First-principles data

## rhombohedral Bi2Se3 (R-3m), interstitial Cu
HSE06 results
shortest Cu–Se bond length, q = +1: 2.40 angstrom